Simulation summary

| Formula | Symmetry | System | Method | Result |
|---|---|---|---|---|
| Ga2AsCl | Pmn2_1, No. 31 | +2% equibiaxial strain in (001) | DFT-PBEsol | lowest zone-center optical phonon frequency (negative if imaginary) 47.52 cm-1 |
| ZrTi2SnTe8 | C2/m, No. 12 | - | PBE+D3(BJ) | distance from tin to the closest atom in its first coordination shell 2.935 Å; distance from Sn to its farthest first-shell neighbor 2.967 Å |